Simulation summary

| Crystal | Symmetry | System | Functional | Remark | Energy relative to the Fmm2 order with 57% unlike pairs [meV/atom] |
|---|---|---|---|---|---|
| Ir3Rh3Pt2Al8 | Fmm2 | Fmm2 configuration, 71% heteroatomic pairs | rev-vdW-DF2 | doubtful: it includes the strain energy of another functional's geometry | -5.317 |